{"compound": "KNa2Ag3P2", "space_group": "R-3m, No. 166", "system": "temperature: 300", "method": "Boltzmann equation in PET-MAD (on a structure that the potential relaxed and DFT didn't)", "Λ at κ_cum/κL = 0.5 (MLP-based phonon BTE, 300 K) [nm]": 5.8}